Simulation summary

| crystal | space group | method | electronic density of states near the Fermi level (within about 0.2 eV) [states/eV per atom] | average electron speed at the Fermi level [10⁵ m/s] | total energy with respect to the P4/mmm structure [meV/atom] |
|---|---|---|---|---|---|
| TaAu3 | P-6m2 | PBEsol+SOC | 0.457 | 5.839 | 64.79 |